First-principles data

| Crystal | Symmetry | Theory | Remark | Result |
|---|---|---|---|---|
| Co4Ni5Pt4Rh | Pm | DFT (PBEsol) | - | average distance from Ni to its 12 nearest neighbors 2.580 Å; average distance from Rh to its 12 nearest neighbors 2.615 Å |
| Cr2Co2NiPt3 | Fmmm | DFT (PBEsol) | doubtful | average distance from Ni to its 12 nearest neighbors 2.616 Å |